Q: What does TM give for monoclinic Ag$_{2}$HgSnSe$_{2}$Te$_{2}$ [C2]?
A: The calculated energy gap between occupied and unoccupied states is 0.040 eV.

Q: What does CAM-B3LYP give for the point defect v$_{\mathrm{Br}}^{×}$ (3-fold site) in tetragonal Rb$_{2}$PoBr$_{6}$ [I4/m] (36-site supercell)?
A: The calculated energy gap between occupied and unoccupied states is 4.381 eV, the total spin moment per cell is 1 μB and the largest local magnetic moment (spin contribution) is 0.372 μB.

Task: estimate the HSE06 hybrid DFT result for CdSnSe2 [P-1].
Answer: calculated energy gap between occupied and unoccupied states 0.065 eV

Q: What does HSE06+D3(BJ) give for the point defect Ta$_{\mathrm{Zr}}$ in orthorhombic ZrSnSe$_{4}$ [Pmn2$_{1}$] (1/4 substitution)?
A: The calculated energy gap between occupied and unoccupied states is 0.000 eV.

Task: estimate the DD-RSH-CAM result for the point defect P$_{\mathrm{O}}$ (site 3 of 4) in orthorhombic LiHZnCO$_{4}$ [Pmn2$_{1}$] (1/16 substitution).
Answer: calculated energy gap between occupied and unoccupied states 4.268 eV, total spin moment per cell 1 μB and largest local magnetic moment (spin contribution) 0.380 μB

Q: What does DSH give for P substituting for O in α-TeO2 [P41212] (6.25% P)?
A: The calculated energy gap between occupied and unoccupied states is 1.529 eV, the total spin moment per cell is 1 μB and the largest local magnetic moment (spin contribution) is 0.492 μB.

Task: estimate the r2SCAN meta-GGA result for the point defect In$_{\mathrm{Ga}}$ (site 2 of 6) in trigonal Ga$_{6}$As$_{5}$Sb [P3m1] (1/18 substitution).
Answer: calculated energy gap between occupied and unoccupied states 0.021 eV

Task: estimate the DFT-LDA result for the point defect Cl$_{\mathrm{Se}}$ (site 1 of 4) in trigonal In$_{3}$Ga$_{3}$S$_{2}$Se$_{4}$ [P3m1] (1/12 substitution).
Answer: calculated energy gap between occupied and unoccupied states 0.000 eV